Pd2CoAgAs2 in #115 (fixed RhCoPd2As2 cell) was studied in DFT (r2SCAN), where its net magnetic moment equals 0.24 μB/atom.
AlB3N4 in #115 (+1.2% isotropic strain within the (001) plane) was studied in B1WC, where its computed smallest direct gap equals 4.610 eV.
Within SevenNet-l3i5 (machine-learned potential), NdTaSbO in P4/nmm is found to have a volume of 21.1 Å³/atom.
KRhSe2 in R-3m was studied in GW (G0W0 from HSE06), where its computed band gap equals 1.90 eV.
Within PET-OMat-S (machine-learned potential), Mg2Cd2S3Se in P3m1 is found to have a volume of 25.5 Å³/atom.
GaAuSe2 in #122 was studied in PET-MAD-S 1.6 (machine-learned potential), where its volume equals 24.3 Å³/atom.
hcp Ag in #194 ((11-20) in-plane biaxial strain of +2%, no out-of-plane cell relaxation) was studied in hybrid DFT (HSE06), where its density of states within about 0.2 eV of the Fermi level equals 0.258 states/eV per atom, its mean Fermi velocity equals 14.56 10⁵ m/s, its energy relative to the unstrained cell equals 7.786 meV/atom and its mean in-plane stress, positive in tension equals 3.376 GPa.
Within DFT (PBEsol), Rb2NiBr5 in I4mm is found to have a density of 4.011 g/cm³, a mean distance to the nearest neighbour of 2.654 Å, a lattice constant a of 7.429 Å, a lattice constant c of 9.439 Å and a mean distance from the Rb site to its 10 nearest neighbours of 3.581 Å.
Within DFT (PBEsol), Ba2SeH2 in I4/mmm is found to have an elastic constant C13 of 22.38 GPa, an elastic constant C33 of 61.40 GPa, an elastic constant C44 of 14.99 GPa, a Poisson's ratio (Hill average) of 0.289, a longitudinal speed of sound in a polycrystal of 3.500 km/s and a transverse speed of sound in a polycrystal of 1.908 km/s.
In9ZrHf2 in #69 was studied in PET-OMat-S (machine-learned potential), where its bulk modulus equals 66 GPa.
Within rev-vdW-DF2, B2 PdMn in #221 (+2.4% isotropic strain within the (001) plane) (remark: not the ground state; doubtful) is found to have a mean Fermi velocity of 5.542 10⁵ m/s.
Within DFT (PBEsol), Pb3SnMg2As4 in #6 is found to have a density of states within about 0.4 eV of the Fermi level of 0.264 states/eV per atom, a highest zone-centre vibration of the computed cell of 197.1 cm⁻¹ and an energy of mixing from MgSn2As2 and MgPb2As2 in the R-3m structure of 3.125 meV/atom.